Computed values

- Zr2N (space group P42/mnm, No. 136), (101) facet: DFT-PBEsol WF 3.10 eV
- byströmite (magnesium antimonate), temperature: 300: DFT-r2SCAN c-axis κ_lat at room temperature from first-principles Boltzmann transport (r²SCAN) 32.92 W/m-K
- GaInZnGeAs4 (space group I-4, No. 82), (102) facet: DFT-r2SCAN surface energy γ 0.67 J/m2
- cubic gallium antimonide, temperature: 600, bands: hse06, carriers: electrons, doping: 19: AMSET without the carriers' screening of phonons (r²SCAN's bands fitted to HSE06's, with spin-orbit coupling) Fröhlich scattering fraction for electrons in the impurity-free crystal at 600 K 73 %, 1/τ_POP (electrons, pure crystal, 600 K) 4.1 per ps, n-type Seebeck coefficient S (10¹⁹ cm⁻³, 600 K, AMSET) -172 μV/K